Computed values

Calculations on Rb₃ClI₂ (P3̄m1) with MACE-MPA-0 (machine-learned potential) yield an elastic modulus C44 of 8.05 GPa, a Hill-averaged Poisson ratio of 0.285, an isotropic aggregate VP of 2.379 km/s, a speed of sound (shear waves, polycrystal) of 1.304 km/s and a Debye temperature (elastic) of 120.7 K.
With DFT-HSE06, we obtain for Y2GaSi2 (P4/mbm) an elastic modulus C44 of 79.82 GPa, a Hill-averaged Poisson ratio of 0.213, an isotropic aggregate VP of 5.486 km/s, a speed of sound (shear waves, polycrystal) of 3.315 km/s and a Debye temperature (elastic) of 399.1 K.
Calculations on WNb2Mo5 (I4/mmm) with PET-OMAD-S (machine-learned potential) yield an elastic modulus C44 of 68.84 GPa, a Hill-averaged Poisson ratio of 0.340, an isotropic aggregate VP of 5.626 km/s, a speed of sound (shear waves, polycrystal) of 2.773 km/s and a Debye temperature (elastic) of 369.1 K.
Calculations on PbAg₂Se₂ (P3̄m1) with PET-MAD-S 1.6 (machine-learned potential) yield an elastic modulus C44 of 19.99 GPa, a Hill-averaged Poisson ratio of 0.362, an isotropic aggregate VP of 3.066 km/s, a speed of sound (shear waves, polycrystal) of 1.426 km/s and a Debye temperature (elastic) of 164.0 K.
With MACE-MPA-0+D3(BJ) (machine-learned potential), we obtain for In₄AlP₅ (I4̄m2) an elastic modulus C44 of 44.59 GPa, a Hill-averaged Poisson ratio of 0.320, an estimated Vickers hardness (empirical correlation) of 4.848 GPa, an isotropic aggregate VP of 5.304 km/s, a speed of sound (shear waves, polycrystal) of 2.727 km/s and a Debye temperature (elastic) of 312.4 K.
Calculations on PbSn4S5 (R-3m) with DFT-PBEsol yield an elastic modulus C44 of 52.56 GPa, a Hill-averaged Poisson ratio of 0.268, an isotropic aggregate VP of 4.264 km/s, a speed of sound (shear waves, polycrystal) of 2.399 km/s and a Debye temperature (elastic) of 275.3 K.
Calculations on LaFeSi₃ (I4mm) with PET-OMat-S (machine-learned potential) yield an elastic modulus C44 of 59.47 GPa, a Hill-averaged Poisson ratio of 0.258, an isotropic aggregate VP of 5.985 km/s, a speed of sound (shear waves, polycrystal) of 3.419 km/s and a Debye temperature (elastic) of 439.0 K.
With DFT-PBEsol, we obtain for VCr (Pm3̄m) an elastic modulus C44 of 33.49 GPa and a Hill-averaged Poisson ratio of 0.387.
Calculations on Sc2In2YN5 (R3m) with PET-OMat-S (machine-learned potential) yield an elastic modulus C44 of 77.32 GPa, a Hill-averaged Poisson ratio of 0.265, an isotropic aggregate VP of 6.893 km/s, a speed of sound (shear waves, polycrystal) of 3.900 km/s and a Debye temperature (elastic) of 552.8 K.
With MACE-MPA-0 (machine-learned potential), we obtain for RbNaSe (P4/nmm) an elastic modulus C44 of 10.70 GPa, a Hill-averaged Poisson ratio of 0.269, an isotropic aggregate VP of 3.272 km/s, a speed of sound (shear waves, polycrystal) of 1.838 km/s and a Debye temperature (elastic) of 192.2 K.
Calculations on Sc₂Au₂CuZnAl₂ (P4̄m2) with PET-MAD-S 1.6 (machine-learned potential) yield an elastic modulus C44 of 39.52 GPa, a Hill-averaged Poisson ratio of 0.368, an isotropic aggregate VP of 4.158 km/s, a speed of sound (shear waves, polycrystal) of 1.903 km/s and a Debye temperature (elastic) of 250.5 K.
With PET-OMAD-S (machine-learned potential), we obtain for NbRhAl₂ (P4/mmm) an elastic modulus C44 of 114.5 GPa, a Hill-averaged Poisson ratio of 0.288, an isotropic aggregate VP of 6.201 km/s, a speed of sound (shear waves, polycrystal) of 3.381 km/s and a Debye temperature (elastic) of 457.7 K.
With MACE-MPA-0 (machine-learned potential), we obtain for CaNi₂Si₂N (I4/mmm) an elastic modulus C44 of 41.34 GPa, a Hill-averaged Poisson ratio of 0.328, an isotropic aggregate VP of 5.338 km/s, a speed of sound (shear waves, polycrystal) of 2.701 km/s and a Debye temperature (elastic) of 375.1 K.
With PET-MAD-S 1.6+D3(BJ) (machine-learned potential), we obtain for BaMgNF (P4/nmm) an elastic modulus C44 of 16.54 GPa and a Hill-averaged Poisson ratio of 0.285.
With GFN1-xTB (tight binding), we obtain for Ga₄P₂AsSb (I4̄) an elastic modulus C44 of 41.01 GPa, a Hill-averaged Poisson ratio of 0.284, an estimated Vickers hardness (empirical correlation) of 4.785 GPa, an isotropic aggregate VP of 4.780 km/s, a speed of sound (shear waves, polycrystal) of 2.624 km/s and a Debye temperature (elastic) of 300.9 K.
Calculations on TiRhCuGa (F4̄3m) with DFT-PBEsol yield an elastic modulus C44 of 81.76 GPa and a Hill-averaged Poisson ratio of 0.406.
Calculations on Ti₂TaNbRu₄ (P4/mmm) with MACE-MPA-0 (machine-learned potential) yield an elastic modulus C44 of 60.45 GPa, a Hill-averaged Poisson ratio of 0.383, an isotropic aggregate VP of 5.167 km/s, a speed of sound (shear waves, polycrystal) of 2.252 km/s and a Debye temperature (elastic) of 305.5 K.
Calculations on Mg₃Cd₃Se₅Te (P3m1) with MACE-MPA-0 (machine-learned potential) yield an elastic modulus C44 of 13.61 GPa, a Hill-averaged Poisson ratio of 0.337, an isotropic aggregate VP of 3.739 km/s, a speed of sound (shear waves, polycrystal) of 1.855 km/s and a Debye temperature (elastic) of 200.1 K.
With DFT-HSE06, we obtain for Na₂SeI₄ (I4/mmm) an elastic modulus C44 of -0.94 GPa.
With SevenNet-l3i5 (machine-learned potential), we obtain for Ca3AgSn2 (P4/mmm) an elastic modulus C44 of 15.08 GPa, a Hill-averaged Poisson ratio of 0.369, an isotropic aggregate VP of 3.304 km/s, a speed of sound (shear waves, polycrystal) of 1.503 km/s and a Debye temperature (elastic) of 166.7 K.
Calculations on Ir₂CuTa (Fm3̄m) with DFT-PBEsol yield an elastic modulus C44 of 164.6 GPa and a Hill-averaged Poisson ratio of 0.400.
With MACE-MPA-0+D3(BJ) (machine-learned potential), we obtain for Bi4SSe3Te2 (R3m) an elastic modulus C44 of 18.76 GPa and a Hill-averaged Poisson ratio of 0.306.
With SevenNet-l3i5 (machine-learned potential), we obtain for TiCu₃Ga₄ (P4/mmm) an elastic modulus C44 of 12.69 GPa, a Hill-averaged Poisson ratio of 0.418, an isotropic aggregate VP of 4.284 km/s, a speed of sound (shear waves, polycrystal) of 1.609 km/s and a Debye temperature (elastic) of 223.2 K.
Calculations on Al₅P₃NSb (R3m) with SevenNet-0 (machine-learned potential) yield an elastic modulus C44 of 24.06 GPa, a Hill-averaged Poisson ratio of 0.369, an estimated Vickers hardness (empirical correlation) of 3.610 GPa, an isotropic aggregate VP of 6.161 km/s, a speed of sound (shear waves, polycrystal) of 2.806 km/s and a Debye temperature (elastic) of 347.6 K.